Calculated properties

Compound & System & Theory & Remark & Net Mo growth per cycle (400 °C) [atoms/nm²] \\
\hline
Mo growth on Mo(110) by thermal ALD, half-cycle A: MoO2F2, half-cycle B: SiH(CH3)3 & doses: 10 Pa for 2 s then 100 Pa for 10 s, with 5 s purges & a mean-field microkinetic model on optB88-vdW//rev-vdW-DF2 (worse than guessing on published processes) & this model missed its lab check; some by-products' volatility is assumed; saturation is unsure, as dense layers rebuild the surface; no growth of Mo, with solid SiO2 favoured; that may be false, as this functional puts deposition too far uphill; not yet steady & 0.0054 \\